DFT results

SiH3(NMe2) adsorbed on Ir(111), with a quarter layer of O in fcc hollows (2×2), coverage 0.98 per nm², reacted: split into SiC2H7N (on Ir and O), H (on Ir) and OH (with O from the surface, unbound), 2 Si-H bonds opened by r2SCAN+rVV10 (remark: not checked against measurements; other products may be lower) → reactive adsorption energy from the gas (negative if exothermic) -4.59 eV
clean amorphous Al2O3 surface, reaction Al(OCH3)2* + CH3OH(g) → Al(OCH3)3* + H* (on O) at a top Al atom (originally bonded to 3 O), cell area 1.11 nm² by rev-vdW-DF2//r2SCAN+rVV10 (remark: not checked against measurements; one patch of a glass that a learned potential made) → ΔE of ligand uptake -0.93 eV
CHCHCHCC* → CHCHCH* + C2* on Al-terminated RuAl(100) by r2SCAN+rVV10//rev-vdW-DF2 (remark: the same calculation in rev-vdW-DF2 missed its lab check; the barrier may be too low, as DFT didn't follow the whole path) → energy barrier for the surface reaction from the adsorbed initial state 1.10 eV
short-circuited LaNiO3/BaTiO3/LaNiO3 (001) capacitor with a tetragonal P4mm film and LaO-terminated electrodes, film: 17 cation layers, termination: TiO2, electrodes: LaNiO3 (cubic perovskite) strained to the film, model: abrupt single-domain by HSE06 band edges on the r2SCAN+rVV10 line-up (remark: this method missed its lab check; carriers spilled into the film in r2SCAN+rVV10, so barriers and fields reflect a pinned band edge, not the interface) → electron Schottky barrier height with polarization pointing away from the interface 0.78 eV, Φ_n (P pointing toward the interface) 0.08 eV, hole Schottky barrier height with polarization pointing away from the interface 2.52 eV, Schottky barrier for holes Φ_Bp (P toward the contact) 3.23 eV
TaC [Fm-3m], randomly placed B atoms on C sites, 12.0 per 100 lattice sites, or 24% of the C sites by DFT (PBEsol) → mass density 14.3 g/cm³, volume change relative to the perfect crystal with the same number of lattice sites (uncertainty at least 0.5 percentage points) 2.0 %
ordered Hf0.5Zr0.5O2 [Pc], Mn diffusing interstitially, an ordered alloy, path: the lowest for long-range travel along one line, charge 0 by r2SCAN meta-GGA (remark: a change of spin could lower the barrier; not checked against measurements) → migration energy barrier 2.35 eV
bare amorphous InGaZnO4, S atom (in C2H5S; bonded to C, and to 2 Zn of the surface) of reacted EtSH (split into C2H5S (on Zn) and H (on O)), coverage 0.86 per nm² by r2SCAN ΔSCF on r2SCAN+rVV10 geometries (remark: not checked against measurements; one small patch, and a learned potential made the glass; other products may be lower) → S 2p3/2 binding energy minus that of S attached to H and C in gaseous CH3CH2SH -1.02 eV, initial-state part of the S 2p3/2 shift (relative to S bonded to H and C in gaseous EtSH) 1.12 eV, final-state (screening) part of the S 2p3/2 shift (relative to S bonded to H and C in gaseous EtSH) -2.14 eV
B-doped wurtzite GaN with B on 12.5% of cation sites, fully relaxed, single Ga42B6N48 SQS, single domain by r2SCAN+rVV10 (remark: not checked against measurements) → elastic modulus C11 391 GPa, elastic modulus C12 141 GPa, elastic modulus C13 108 GPa, elastic modulus C33 414 GPa, elastic modulus C44 107 GPa
β-Si3N4(0001) with 6.0 NH2 and 6.0 NH per nm², reaction N-HfCl3* + N2H4 → N-HfCl2(NHNH2)* + HCl (co-reactant's ligand exchange; following N-H* + HfCl4 → N-HfCl3* + HCl; the grafted Hf is bonded to one N and three NH2 of the surface), 1.50 nm² cell by transition-state theory on r2SCAN+rVV10 (remark: this method missed its lab check on barriers; a higher saddle may lie on the way; the products lie above the transition state) → log10 of the number of barrier crossings per second per free site from the gas at 1 Torr, 100 °C -4.7, log10 of the number of barrier crossings per second per free site from the gas at 1 Torr, 200 °C -3.6, log10 of the number of barrier crossings per second per free site from the gas at 1 Torr, 300 °C -2.9, log10 of the number of barrier crossings per second per free site from the gas at 1 Torr, 400 °C -2.4, lg(k/s⁻¹), intermediate → TS, at 100 °C -2.1, lg(k/s⁻¹), intermediate → TS, at 200 °C 1.0
potassium adatom on freestanding polycrystalline-type graphene with a 21.8° tilt grain boundary of pentagon-heptagon (5-7) dislocations by rev-vdW-DF2 on r2SCAN+rVV10 geometries (remark: not checked against measurements) → out-of-plane migration barrier through the layer from the landing site 13.15 eV
Sigma-3 (44-5)/(-2-27)[1-10] asymmetric tilt grain boundary in face-centered cubic Al by RPBE (remark: not checked against measurements) → W_sep 1.32 J/m^2
gas-phase dissociative electron attachment e⁻ + SiH(vinyl) → Si(vinyl) + H⁻ by r2SCAN-D4//ωB97X-D3(BJ) (remark: not checked against measurements) → thermochemical threshold at 0 K 2.33 eV